With r2SCAN+U, we obtain for cubic Ca2TiSiO6 [Fm-3m] a magnetic moment of 0.00 μB per atom. With DFT (r2SCAN), we obtain for monoclinic Nd(OH)2Cl [P21/m] (remark: 4f moments left out) a magnetic moment of 0.00 μB per atom.